Formula; Symmetry; Functional; Result
(210) MgRh2Si surface; Fm-3m; r2SCAN; γ_surf 1.75 J m⁻²
β-Zr2N2S; -; AFQMC on cohesion (with the RPA's size correction); "AFQMC cohesive energy 6.956 eV/atom; correlation fraction of the cohesive energy (E_coh^corr/E_coh) 38 %"
RbNa2BO3; Pmmn; diffusion Monte Carlo on cohesion (with LDA's fixed nodes); atomisation energy per atom calculated with diffusion QMC 4.68 eV/atom
Li2AgF4; C2/c; r2SCAN; formation energy per atom -2.36 eV/atom